According to MS-B86bl, RhCu₂Mg₃ in P4/mmm has a formation energy of -0.22 eV/atom.

At the r2SCAN level, Pb₂Sn₂CdTe₅ in P3m1 shows a formation energy of -0.41 eV/atom.

According to SCAN+rVV10, Li₅Zn₄ in P3̄m1 (remark: doubtful: it includes the strain energy of another functional's geometry) has a formation energy of -0.23 eV/atom.

According to PET-OMat-S (machine-learned potential), RbMgAs in P4/nmm has a formation energy of -0.65 eV/atom.

At the RPA@r2SCAN level, SrCa₂MgO₄ in Cmmm shows a formation energy of -3.03 eV/atom.

At the PET-OMAD-S (machine-learned potential) level, PbYAgS₂Se in Cmcm shows a formation energy of -1.04 eV/atom.

According to SCAN+rVV10, In₂SnTeO₈ in Cmmm has a formation energy of -1.69 eV/atom.

According to LDA, CsRbAuBi in Ama2 has a formation energy of -0.43 eV/atom.

According to PBEsol, Ag3In2GaO6 in C2/m has a formation energy of -1.17 eV/atom.

According to PBEsol+SOC, FrCuS in Cmcm (remark: doubtful: it includes the strain energy of another functional's geometry) has a formation energy of -0.71 eV/atom.

According to HSE06, Zr₂RuN₃ in P3̄m1 (remark: doubtful: it includes the strain energy of another functional's geometry) has a formation energy of -1.17 eV/atom.

At the PET-OMAD-S (machine-learned potential) level, TiNbAu in P3̄m1 shows a formation energy of -0.23 eV/atom.

According to PBEsol, ordered Ga₀.₅Al₀.₅N in Pmn2₁ has a formation energy of -1.03 eV/atom.

At the HSE06 level, Mn2PtNi9 in P-3m1 shows a formation energy of -0.25 eV/atom.

At the PET-MAD-S 1.6 (machine-learned potential) level, GeZr₃C₃Sn in Amm2 shows a formation energy of 0.17 eV/atom.

At the SevenNet-0+D3(BJ) (machine-learned potential) level, La₂Pb₂SO₃Cl₂ in Pm shows a formation energy of -2.17 eV/atom.

At the r2SCAN+SOC level, Y₂Sb in P4/nmm shows a formation energy of -0.99 eV/atom.

At the HSE06 level, MgNi₂O₃ in C2/m shows a formation energy of -1.94 eV/atom.

At the MS-B86bl level, VOs in Pm3̄m shows a formation energy of -0.27 eV/atom.

At the r2SCAN level, NbPt in P4/mmm shows a formation energy of -0.72 eV/atom.

According to LDA, V₈Pd in I4/mmm (remark: doubtful: it includes the strain energy of another functional's geometry) has a formation energy of -0.08 eV/atom.

According to r2SCAN, SnGe6C in Pm has a formation energy of 0.34 eV/atom.

At the HSE06 level, SrCa₂CuN in P4/mmm (remark: doubtful: it includes the strain energy of another functional's geometry) shows a formation energy of -0.31 eV/atom.

At the vdW-DF-cx level, ordered Hf₀.₂₅Zr₀.₇₅C in Pm3̄m (remark: doubtful: it includes the strain energy of another functional's geometry) shows a formation energy of -1.05 eV/atom.